DFT results

According to MACE-MPA-0 (machine-learned potential), Ru3Al5 (Amm2, no. 38) (remark: without LO-TO splitting) has a highest zone-center phonon of 381 cm-1.
According to PBEsol, Mg6ZnO7 (R-3m, no. 166) (at 2 GPa) (remark: without LO-TO splitting) has a highest zone-center phonon of 691 cm-1.